Simulation summary

According to binary-encounter-Bethe (BEB) theory on G0W0 levels//ωB97X-D3(BJ), gaseous (SiMe2OMe)2O (name: 1,3-dimethoxytetramethyldisiloxane) (remark: not checked against measurements) has a total electron-impact ionization cross section at 100 eV of 29.1 Å², a total electron-impact ionization cross section at 200 eV of 23.3 Å², a total electron-impact ionization cross section at 500 eV of 13.7 Å² and a total electron-impact ionization cross section at 1000 eV of 8.34 Å².